1. amorphous HfO₂ with 6.7 OH/nm², full inhibitor layer of (tert-butyl)(dimethylamino)dimethylsilane (bound by SiMe2(tBu)(NMe2) + H* → SiC6H15* + C2H7N), grafting density 1.7 molecules/nm², 1.19 nm² simulation cell: rev-vdW-DF2//r2SCAN+rVV10 (remark: r2SCAN+rVV10 missed its lab check on layers' densities and losses; one patch of a glass that a learned potential made; this layer may not form) mean reaction energy per molecule -1.00 eV, ΔEr of re-attaching the weakest-held molecule -1.07 eV
2. Ru (0001), bare, full inhibitor layer of C6H6 (bound by C6H6 → C6H6*), grafting density 2.5 molecules/nm², 1.57 nm² simulation cell: r2SCAN+rVV10 (remark: this method missed its lab check on layers' densities and losses) mean reaction energy per molecule -2.35 eV, ΔEr of re-attaching the weakest-held molecule -1.77 eV
3. Mo (110), bare, full inhibitor layer of bis(dimethylamino)dimethylsilane (bound by SiMe2(NMe2)2 → SiC6H17N2* + ½ H2), grafting density 2.0 molecules/nm², 1.54 nm² simulation cell: r2SCAN+rVV10 (remark: this method missed its lab check on layers' densities and losses; the full layer is bonded otherwise than a lone molecule) mean reaction energy per molecule -1.44 eV, ΔEr of re-attaching the weakest-held molecule -0.76 eV
4. amorphous Si₂N₂O surface model with NH₂, OH and NH groups at respective areal densities of 1.7, 3.4 and 3.4 nm⁻², full inhibitor layer of butanethiol (bound by BuSH + NH2* → C4H9S* + NH3), grafting density 1.7 molecules/nm², 1.18 nm² simulation cell: rev-vdW-DF2//r2SCAN+rVV10 (remark: r2SCAN+rVV10 missed its lab check on layers' densities and losses; another form might fill its gaps; one patch of a glass that a learned potential made; the slab has a lower form; this layer may not form) mean reaction energy per molecule -0.25 eV, ΔEr of re-attaching the weakest-held molecule -0.22 eV
5. hydroxylated wurtzite ZnO(0001), with 5.6 bridging OH per nm², full inhibitor layer of (dimethylamino)trimethylsilane (bound by SiMe3(NMe2) + H* → SiC3H9* + C2H7N), 1.44 nm² cell, 2.8 molecules per nm²: optB88-vdW//r2SCAN+rVV10 (remark: r2SCAN+rVV10 missed its lab check on layers' densities and losses; this layer may not form) mean reaction energy per molecule -1.16 eV, ΔEr of re-attaching the weakest-held molecule -1.30 eV
6. amorphous Al₂O₃ with 7.2 OH/nm², full inhibitor layer of octylphosphonic acid (bound by OctPO3H2 → OctPO3H2*), grafting density 4.5 molecules/nm², 1.11 nm² simulation cell: ωB97M-V//r2SCAN+rVV10 (remark: r2SCAN+rVV10 missed its lab check on layers' densities and losses; one patch of a glass that a learned potential made; some protons have moved; the slab has a lower form) mean reaction energy per molecule -2.35 eV, ΔEr of re-attaching the weakest-held molecule -2.16 eV
7. clean (100)-oriented TiN surface, full inhibitor layer of CF3COOH (bound by CF3COOH → C2O2F3* + ½ H2), grafting density 5.6 molecules/nm², 1.78 nm² simulation cell: r2SCAN+rVV10 (remark: this method missed its lab check on layers' densities and losses) mean reaction energy per molecule -2.62 eV, ΔEr of re-attaching the weakest-held molecule -2.41 eV
8. W (110), bare, full inhibitor layer of trichloro(propyl)silane (bound by Si(nPr)Cl3 → SiC3H7* + 3 Cl*), grafting density 1.3 molecules/nm², 1.48 nm² simulation cell: RPBE//r2SCAN+rVV10 (remark: r2SCAN+rVV10 missed its lab check on layers' densities and losses) mean reaction energy per molecule -2.90 eV, ΔEr of re-attaching the weakest-held molecule -2.88 eV
9. amorphous SiO₂ with 4.1 OH/nm², full inhibitor layer of benzotriazole (bound by benzotriazole + OH* → C6H4N3* + H2O), grafting density 2.1 molecules/nm², 1.45 nm² simulation cell: rev-vdW-DF2//r2SCAN+rVV10 (remark: r2SCAN+rVV10 missed its lab check on layers' densities and losses; one patch of a glass that a learned potential made; the full layer is unfavourable at 200 °C and 100 Pa; the slab has a lower form) mean reaction energy per molecule 0.26 eV, ΔEr of re-attaching the weakest-held molecule 0.33 eV
10. amorphous Si3N4 with 4.3 NH2 and 4.3 NH per nm², full inhibitor layer of acetic acid (bound by AcOH + NH2* → C2H3O2* + NH3), 1.16 nm² cell, 4.3 molecules per nm²: rev-vdW-DF2//r2SCAN+rVV10 (remark: r2SCAN+rVV10 missed its lab check on layers' densities and losses; one patch of a glass that a learned potential made; the slab has a lower form) mean reaction energy per molecule -0.49 eV, ΔEr of re-attaching the weakest-held molecule -0.37 eV
11. model native oxide of Cu: Cu₂O(100), bridging OH coverage 5.6 per nm², full inhibitor layer of butylphosphonic acid (bound by BuPO3H2 + OH* → PC4H10O3* + H2O), grafting density 5.6 molecules/nm², 1.43 nm² simulation cell: optB88-vdW//r2SCAN+rVV10 (remark: r2SCAN+rVV10 missed its lab check on layers' densities and losses) mean reaction energy per molecule -1.18 eV, ΔEr of re-attaching the weakest-held molecule -1.26 eV
12. hydroxylated ZrO₂(1̄11) in the monoclinic phase, with 4.5 bridging OH/nm², full inhibitor layer of butanal (bound by butanal + H* → C4H9O*), grafting density 3.0 molecules/nm², 1.33 nm² simulation cell: HSE06-D3(BJ)//r2SCAN+rVV10 (remark: r2SCAN+rVV10 missed its lab check on layers' densities and losses) mean reaction energy per molecule -1.57 eV, ΔEr of re-attaching the weakest-held molecule -1.47 eV
13. clean C54-TiSi₂(001), full inhibitor layer of aniline (bound by aniline → C6H6N* + H*), grafting density 4.5 molecules/nm², 1.57 nm² simulation cell: optB88-vdW//r2SCAN+rVV10 (remark: r2SCAN+rVV10 missed its lab check on layers' densities and losses; the full layer is bonded otherwise than a lone molecule; the slab has a lower form) mean reaction energy per molecule -1.52 eV, ΔEr of re-attaching the weakest-held molecule -1.21 eV
14. bare CoSi2(111), ending in a Si-Co-Si trilayer, full inhibitor layer of (dimethylamino)trimethylsilane (bound by SiMe3(NMe2) → SiC5H14N* + H*), 1.10 nm² cell, 2.7 molecules per nm²: RPBE//r2SCAN+rVV10 (remark: r2SCAN+rVV10 missed its lab check on layers' densities and losses) mean reaction energy per molecule 0.80 eV, ΔEr of re-attaching the weakest-held molecule 1.27 eV
15. bare Cu(111), full inhibitor layer of hexafluoroacetylacetone (enol) (bound by Hhfac → C5HO2F6* + ½ H2), 1.48 nm² cell, 2.7 molecules per nm²: RPBE//r2SCAN+rVV10 (remark: r2SCAN+rVV10 missed its lab check on layers' densities and losses) mean reaction energy per molecule 1.25 eV, ΔEr of re-attaching the weakest-held molecule 1.78 eV
16. Ge(100)-(2×1), with one H on each dimer atom, full inhibitor layer of (dimethylamino)trimethylsilane (bound by SiMe3(NMe2) + H* → SiC3H9* + C2H7N), 1.28 nm² cell, 3.1 molecules per nm²: r2SCAN+rVV10 (remark: this method missed its lab check on layers' densities and losses; the full layer is unfavourable at 200 °C and 100 Pa; this layer may not form) mean reaction energy per molecule 0.07 eV, ΔEr of re-attaching the weakest-held molecule 0.36 eV
17. Co (0001), bare, full inhibitor layer of butylphosphonic acid (bound by BuPO3H2 → PC4H10O3* + ½ H2), grafting density 5.4 molecules/nm², 1.47 nm² simulation cell: RPBE//r2SCAN+rVV10 (remark: r2SCAN+rVV10 missed its lab check on layers' densities and losses) mean reaction energy per molecule 0.33 eV, ΔEr of re-attaching the weakest-held molecule 2.06 eV
18. dimerized Si(100)-(2×1) surface saturated with one H atom per dimer atom, full inhibitor layer of ethanol (bound by EtOH → C2H5O* + H*, opening a bond of the surface), grafting density 3.4 molecules/nm², 1.18 nm² simulation cell: HSE06-D3(BJ)//r2SCAN+rVV10 (remark: r2SCAN+rVV10 missed its lab check on layers' densities and losses; this layer may not form) mean reaction energy per molecule -0.73 eV, ΔEr of re-attaching the weakest-held molecule -0.55 eV
19. amorphous Ta₂O₅ with 4.7 OH/nm², full inhibitor layer of (dimethylamino)trimethylsilane (bound by SiMe3(NMe2) + H* → SiC3H9* + C2H7N), grafting density 3.9 molecules/nm², 1.27 nm² simulation cell: rev-vdW-DF2//r2SCAN+rVV10 (remark: r2SCAN+rVV10 missed its lab check on layers' densities and losses; one patch of a glass that a learned potential made; the slab has a lower form) mean reaction energy per molecule -0.91 eV, ΔEr of re-attaching the weakest-held molecule -0.63 eV
20. amorphous WO₃ with 4.1 OH/nm² (model of the native oxide on W), full inhibitor layer of ethanol (bound by EtOH + OH* → C2H5O* + H2O), grafting density 3.4 molecules/nm², 1.46 nm² simulation cell: ωB97M-V//r2SCAN+rVV10 (remark: r2SCAN+rVV10 missed its lab check on layers' densities and losses; another form might fill its gaps; one patch of a glass that a learned potential made; this layer may not form) mean reaction energy per molecule -0.25 eV, ΔEr of re-attaching the weakest-held molecule -0.05 eV
21. amorphous TiO₂ with 4.1 OH/nm², full inhibitor layer of acetic acid (bound by AcOH + OH* → C2H3O2* + H2O), grafting density 4.1 molecules/nm², 1.46 nm² simulation cell: HSE06-D3(BJ)//r2SCAN+rVV10 (remark: r2SCAN+rVV10 missed its lab check on layers' densities and losses; one patch of a glass that a learned potential made) mean reaction energy per molecule -0.22 eV, ΔEr of re-attaching the weakest-held molecule -0.25 eV
22. Pt (111), bare, full inhibitor layer of pyridine (bound by pyridine → C5H4N* + ½ H2), grafting density 4.2 molecules/nm², 1.67 nm² simulation cell: optB88-vdW//r2SCAN+rVV10 (remark: r2SCAN+rVV10 missed its lab check on layers' densities and losses) mean reaction energy per molecule -1.08 eV, ΔEr of re-attaching the weakest-held molecule -0.80 eV